Computed values

Q: What does GGA-PBEsol give for La3S6Sc [P3m1] (remark: doubtful)?
A: The electron effective mass m* is 0.83 m₀.

Q: What does r²SCAN give for AsIn5P4 [Imm2]?
A: The electron effective mass m* is 0.06 m₀.

Task: estimate the LDA result for AuClRb2 [R-3m].
Answer: electron effective mass m* 0.41 m₀

Task: estimate the r²SCAN+D3(BJ) result for Br2ClI6Sc3 [Cm].
Answer: electron effective mass m* 2.84 m₀

Task: estimate the mBJ result for FO4STl3 [P-43m].
Answer: electron effective mass m* 0.38 m₀

Q: What does LDA give for Cu2NaTe2Tl [P-3m1] (remark: doubtful)?
A: The electron effective mass m* is 0.07 m₀.

Q: What does GGA-PBEsol give for Ba2BrIO [C2/m] (remark: doubtful)?
A: The electron effective mass m* is 0.87 m₀.

Q: What does GGA-PBEsol give for B3N2P [I-4m2]?
A: The electron effective mass m* is 0.41 m₀.

Q: What does GGA-PBEsol give for MgO16W4Zn3 [P2]?
A: The electron effective mass m* is 1.44 m₀.

Q: What does GGA-PBEsol give for AgGeRhS4 [Imma]?
A: The electron effective mass m* is 0.43 m₀.

Q: What does rev-vdW-DF2 give for Au2S3SeSiSr [P1]?
A: The electron effective mass m* is 0.28 m₀.

Task: estimate the HSE result for TiIrBi [F-43m].
Answer: electron effective mass m* 0.27 m₀